DFT results

- clean (0001) facet of Ru, reaction Ru(EtCp)2 → C14H17Ru* + H* (by C-H scission; Ru(EtCp)2 = bis(ethylcyclopentadienyl)ruthenium) at a full inhibitor layer of (3-aminopropyl)triethoxysilane (bound by APTES → SiC9H22NO3* + ½ H2; 1.3 per nm²), less one molecule per cell,, 1.57 nm² surface unit cell, gas-phase pressure of 10 Pa: transition-state theory on r2SCAN+rVV10 (remark: not checked against measurements; a higher saddle may lie on the way; assumes that the H is carried off; with estimated vibrations) log10 of the net rate per site in s⁻¹ at 150 °C, for this reaction in the absence of competing ones 4.2, log10 of the net rate per site in s⁻¹ at 250 °C, for this reaction in the absence of competing ones 4.1, log10 of the net rate per site in s⁻¹ at 350 °C, for this reaction in the absence of competing ones 4.1
- clean (110) facet of W, isopropoxodimethylaluminium adsorbed on a full inhibitor layer of aniline (bound by aniline → C6H6N* + ½ H2; 2.7 per nm²), 1.48 nm² surface unit cell, gas-phase pressure of 10 Pa: transition-state theory on optB88-vdW//r2SCAN+rVV10 (remark: not checked against measurements; with estimated vibrations) log10 of the fractional coverage of physisorbed or chemisorbed intact molecules in equilibrium with the gas at 250 °C, not counting reactions -2.9
- bare Cu(111), reaction HfCl4 → HfCl3* + Cl* at a full inhibitor layer of 1,2-ethanedithiol (bound by ethanedithiol → C2H5S2* + ½ H2; 6.1 per nm²), less one molecule per cell,, 1.48 nm² cell, gas at 10 Pa: transition-state theory on optB88-vdW//r2SCAN+rVV10 (remark: not checked against measurements; a surface atom is drawn up, over an unknown barrier; an unconfirmed saddle; the product can fall back, so it assumes a further step that takes 1 s; the reference layer relaxed to a lower form; with estimated vibrations) log10 of the net rate per site in s⁻¹ at 150 °C, for this reaction in the absence of competing ones -21.1, log10 of the net rate per site in s⁻¹ at 250 °C, for this reaction in the absence of competing ones -18.0, log10 of the net rate per site in s⁻¹ at 350 °C, for this reaction in the absence of competing ones -17.0
- bare TiN(100), trimethylindium adsorbed on a full inhibitor layer of aniline (bound by aniline → C6H6N* + ½ H2; 4.5 per nm²), 1.78 nm² cell: rev-vdW-DF2//r2SCAN+rVV10 (remark: not checked against measurements) molecular ΔE_ads (negative for binding) -0.44 eV
- amorphous HfO2 with 6.7 OH per nm², reaction O-H* + Y(MeCp)3 → O-Y(MeCp)2* + MeCpH (Y(MeCp)3 = tris(methylcyclopentadienyl)yttrium) at a full inhibitor layer of aniline (bound by aniline + OH* → C6H6N* + H2O; 4.2 per nm²), 1.19 nm² cell: optB88-vdW//r2SCAN+rVV10 (remark: not checked against measurements; a surface atom is drawn up, over an unknown barrier; from a constrained structure, not a true saddle; one patch of a glass that a learned potential made) energy of the transition state with respect to the separated reactants 2.11 eV, activation barrier relative to the adsorbed state 3.22 eV, increase in TS energy caused by the inhibitor, relative to the uninhibited surface, each at its best site 3.25 eV
- a-SiO2 (4.1 OH/nm²), HfCl4 adsorbed on a full inhibitor layer of phenol (bound by phenol + OH* → C6H5O* + H2O; 4.1 per nm²), less one molecule per cell,, 1.45 nm² supercell: HSE06-D3(BJ)//r2SCAN+rVV10 (remark: not checked against measurements; one patch of a glass that a learned potential made; the slab has a lower form) molecular ΔE_ads (negative for binding) -0.72 eV